First-principles data

[PBEsol] FeNiF6 in R-3, rhombohedral: formation energy = -1.8 eV/atom